Calculated properties

Task: estimate the hybrid DFT (HSE06) result for Hg3ZnS4 in P-43m (P-42m order).
Answer: relative energy E_rel (reference: P4̄3m ordering) 0.000 meV per atom